vacuum-separated Hf0.5Zr0.5O2 (101) slab containing 8 cation planes and constructed from the non-centrosymmetric orthorhombic structure (space group Pca2_1), polar axis c, Hf and Zr in alternate planes, with 1 × (3 O replaced by 2 N) on each face per 37 Å² cell, faces named by its polarization as cut by HSE06 on r2SCAN+rVV10 geometries (remark: not checked against measurements; the film left that phase as it relaxed, and what it became depends on the search; the k-mesh can miss a band edge) => ionisation energy (polarization's positive face) 5.89 eV, ionisation energy (polarization's negative face) 5.82 eV, electron affinity (polarization's positive face) 1.21 eV, electron affinity (polarization's negative face) 1.14 eV, calculated band gap (counting any surface states) 4.7 eV